Q: What does r2SCAN+D4 give for Al$_{4}$HfS$_{8}$ (P2/m, no. 10)?
A: The total magnetic moment per atom is 0.00 μB per atom.

Q: What does r²SCAN give for CdZn$_{3}$In$_{4}$Ge$_{4}$N$_{12}$ (P1, no. 1)?
A: The elastic shear modulus is 76 GPa and the Young's modulus E is 198 GPa.